formula & functional & remark & result \\
\hline
amorphous Mg0.6Y0.4O1.03N0.11 on GaN & r2SCAN & a learned potential made the glass & density of the insulating layer 3.963 g cm⁻³; ion-clamped dielectric constant of the insulator 3.600 \\
cubic YZn(100)/cubic CdTe(110) interface & r²SCAN+rVV10 & - & smallest cross-interface atomic separation 2.98 Å; interface dipole potential step ΔV -1.15 eV \\